Simulation summary

When Mo at an interstitial site (Moᵢ) in 4H-silicon carbide (4H polytype, charge state +2, S = 1, approximately Cs symmetry) is calculated with r2SCAN on HSE06 geometries (remark: the ground state is unsure), the net spin on all the C atoms is 0.72 electrons, the net spin on all the Mo atoms is 1.03 electrons and the net spin on all the Si atoms is 0.25 electrons.